Computed values

AgAu3Ba2Ge4 (P-4m2) / r2SCAN meta-GGA / Au–Ge nearest-neighbor distance: 2.65 Å / Ag–Ge nearest-neighbor distance: 2.69 Å / Ba–Ge nearest-neighbor distance: 3.51 Å
CrGa3Ti4 (I4/mmm) / r2SCAN meta-GGA / Ti–Cr nearest-neighbor distance: 2.66 Å / Ti–Ga nearest-neighbor distance: 2.66 Å